* bare AlN(10-10), C atom (bonded to H and 2 C; C-C 1.38 to 1.39 Å; one of 2 alike) of intact adsorbed pyridine, coverage 1.08 per nm²: r²SCAN+rVV10 bonded C–H distance 1.08 Å, height along the surface normal, measured from the adsorbate-free slab's topmost heavy atom 4.0 Å